Calculations on an O atom (neighbours Ga at 1.83 Å (which has 5 O), Zn at 1.92 Å (4 O), In at 2.08 Å (3 O); 4.94 Å from the defect) at an O vacancy holding one H (charge 0; as H on metal; the missing O was bonded to 2 Ga and 1 Zn; nearest metals Zn at 1.8 Å, Ga at 2.0 Å, Ga at 2.8 Å, Ga at 3.7 Å and Ga at 4.0 Å) in amorphous InGaZnO4 of low density (5.24 g/cm³) with HSE06 on r2SCAN geometries (remark: a learned potential made the glass; this form is never the stable one in HSE06) yield a l = 0 component of the spin population in the atom's PAW augmentation sphere of 0.009 electrons and a np↑ − np↓ within the atomic PAW sphere of 0.064 electrons.